Simulation summary

Mg5Si3 (space group I4/mcm), Zn substituting for Mg (Zn_Mg) (5-fold site), 1 in 40 by DFT-LDA (remark: doubtful: it includes the strain energy of another functional's geometry) => energy of substitution 0.34 eV
SnGe3Te4 (space group R3m), Hg substituting for Ge, 1 in 12 by SevenNet-0 (machine-learned potential) => energy of substitution 0.09 eV
ordered Ge0.5SiSn0.5C (space group P63mc), As substituting for Sn (As_Sn), 1 in 8 by r2SCAN meta-GGA => energy of substitution 1.49 eV
SrRuRhP2 (space group I-4m2), Zr substituting for Sr, 1 in 5 by r2SCAN+SOC (remark: doubtful: it includes the strain energy of another functional's geometry) => energy of substitution 2.45 eV
Ba2CuTeO6 (space group I4/mmm), Nb substituting for Te (Nb_Te), 1 in 4 by r2SCAN meta-GGA => energy of substitution -5.17 eV
CsAg3F6 (space group P1), Cd substituting for Ag (Cd_Ag) (site 1 of 3), 1 in 9 by vdW-DF-cx (remark: doubtful: it includes the strain energy of another functional's geometry) => energy of substitution -2.74 eV
chalcopyrite MgSiP2 (space group I-42d), Ge substituting for P (Ge_P), 1 in 20 by r2SCAN+D3(BJ)-ATM (remark: doubtful: it includes the strain energy of another functional's geometry) => energy of substitution 2.07 eV
WO3 (space group P212121), F substituting for O (site 3 of 3), 1 in 24 by DFT (PBEsol) (remark: doubtful) => energy of substitution -1.15 eV
TaS2 (space group R-3m), Mo substituting for Ta (Mo_Ta), 1 in 8 by rev-vdW-DF2 (remark: doubtful: it includes the strain energy of another functional's geometry) => energy of substitution 1.41 eV
orthorhombic Cu2GeSe3 (space group Imm2), Bi substituting for Se (next to 3 Cu and 1 Ge), 1 in 15 by r2SCAN+D3(BJ)-ATM => energy of substitution 1.82 eV
Sc5Si3 (space group P63/mcm), Sb substituting for Sc (Sb_Sc) (15-fold site), 1 in 20 by r2SCAN+SOC (remark: doubtful: it includes the strain energy of another functional's geometry) => energy of substitution 1.72 eV
Ru6Al5P (space group C2/m), Zn substituting for Al (site 2 of 3), 1 in 10 by HSE06 hybrid DFT (remark: doubtful: it includes the strain energy of another functional's geometry) => energy of substitution 2.10 eV
Mg2Rh5B2Ge (space group P4/mbm), Ga substituting for Ge, 1 in 4 by DFT (PBEsol) => energy of substitution -0.21 eV
brownmillerite Ca2Al2O5, Ag substituting for Ca (Ag_Ca), 1 in 8 by DFT (PBEsol) => energy of substitution 7.05 eV
La3SnO3 (space group P-1), As substituting for O (As_O) (site 3 of 3), 1 in 12 by HSE06 hybrid DFT => energy of substitution 4.22 eV
rock salt YN, Pd substituting for Y (Pd_Y), 1 in 16 by r2SCAN meta-GGA => energy of substitution 6.42 eV
Mn2B (space group I4/mcm), Co substituting for Mn, 1 in 16 by HSE06 hybrid DFT (remark: doubtful: it includes the strain energy of another functional's geometry) => energy of substitution -11.36 eV
ZrTi2Te6 (space group P-31m), Ta substituting for Ti (Ta_Ti), 1 in 6 by r2SCAN+rVV10 => energy of substitution 1.37 eV
ε-TiO, Na substituting for Ti (Na_Ti) (6-fold site), 1 in 18 by OFR2 (remark: doubtful: it includes the strain energy of another functional's geometry) => energy of substitution 1.81 eV
AsP3, Te substituting for As (Te_As) in a sheet, 1 in 12 by DFT (PBEsol) => energy of substitution 1.21 eV
NaAuO2 (space group P21/m), Li substituting for Na, 1 in 8 by rev-vdW-DF2 (remark: doubtful: it includes the strain energy of another functional's geometry) => energy of substitution 0.07 eV
InAl5 (space group P4/mmm), Zn substituting for Al (Zn_Al) (site 1 of 3), 1 in 20 by DFT (PBEsol) (remark: doubtful: the k-mesh, or the interpolation on it, may be too coarse) => energy of substitution 0.02 eV
In4Ga2AlP7 (space group R3m), Mg substituting for In (site 3 of 4), 1 in 12 by DFT (PBEsol) (remark: doubtful: it relaxed to a cell whose proportions differ from the given one's by over 8%) => energy of substitution 0.16 eV
SnSiGe2 (space group P3m1), Bi substituting for Sn (site 1 of 4), 1 in 12 by SevenNet-0 (machine-learned potential) => energy of substitution 0.44 eV